Simulation summary

We ran r²SCAN on rhombohedral Mn3S2Sn2 in R-3m and found that its net moment is 1.45 μB/atom.

We ran r²SCAN on orthorhombic BLa6N3O6 in Cmcm and found that its electrons per atom (filled shells, La 5d) is 1.2, its band centre from the valence band top (filled shells, La 5d) is -2.74 eV, its electrons per atom (filled shells, La 4f) is 0.2, its band centre from the valence band top (filled shells, La 4f) is -1.95 eV, its electrons per atom (filled shells, B 2p) is 1.2 and its band centre from the valence band top (filled shells, B 2p) is -3.49 eV.

When cubic RuW3 in Pm-3n is calculated with r²SCAN, the shear modulus is 140 GPa, the Young's modulus is 367 GPa, the Poisson ratio is 0.31, the density is 17.5 g/cm³, the hydrostatic bulk modulus is 320 GPa and the universal anisotropy index is 0.74.

When SrReO3 in C2/m is calculated with HSE06, the calculated least direct gap is 1.84 eV, the calculated band gap with spin-orbit coupling is 1.79 eV and the calculated least direct gap with spin-orbit coupling is 1.79 eV.

When monoclinic C13H14ClN3O2 in P2_1 is calculated with r²SCAN+rVV10 shifted to the HSE06 gap, the onset of direct absorption at 1 per μm is 4.48 eV, the calculated onset above band gap is 0.06 eV, the onset of direct absorption at 10 per μm is 4.69 eV, the direct absorption at 589 nm is 0.00 per μm and the efficiency of an ideal solar cell 0.5 μm thick by direct absorption is 0.0 %.

In the lab, Yb2O2S (P-3m1) shows a density of 8.69 g/cm³ (X-ray). When trigonal ytterbium oxysulfide in P-3m1 is calculated with r²SCAN, the shear modulus is 71.8 GPa, the Young's modulus is 181 GPa, the Poisson ratio is 0.26, the density is 8.75 g/cm³, the hydrostatic bulk modulus is 127 GPa and the universal anisotropy index is 0.10.

We ran r²SCAN on rhombohedral scandium oxide in R-3c and found that its hole mass (in the ab plane) is 6.8 m_e and its hole mass (along c) is 3.8 m_e.

We ran r²SCAN on Zr6FeZn2 in P-62m and found that its mean interband ε2 from 800 to 2500 nm is 46.

When monoclinic F7PuTi in P2_1 is calculated with r²SCAN+U, the volume is 15.3 Å³/atom.

We ran r²SCAN on tetragonal Heusler FeRh2Sn and found that its energy of formation is -0.38 eV/atom.

When tetragonal Al2Co2IrMn2Pd in P-4m2 is calculated with r²SCAN, the states at Fermi level with spin-orbit coupling is 0.28 per eV per atom.

We ran r²SCAN on tetragonal IrSc4Zn3 in P4/mmm and found that its electrons per atom (filled shells, Sc 3d) is 2.1, its band centre from the Fermi level (filled shells, Sc 3d) is -1.94 eV, its electrons per atom (filled shells, Ir 5d) is 8.1, its band centre from the Fermi level (filled shells, Ir 5d) is -3.11 eV, its electrons per atom (filled shells, Zn 3d) is 9.9 and its band centre from the Fermi level (filled shells, Zn 3d) is -7.27 eV.